Calculated properties

According to r2SCAN on r2SCAN+rVV10 geometries, a polar o-phase (Pca21) HfO2 (001) film with 2 layers of metal ions and vacuum on both sides (polar c axis, 2 H2O adsorbed on each surface per 26 Å² cell, surfaces labeled by the as-cut polarization) (remark: not checked against measurements) has an energy of the uncleaved crystal above the bulk monoclinic phase (space group P21/c) of 61.7 meV per cation.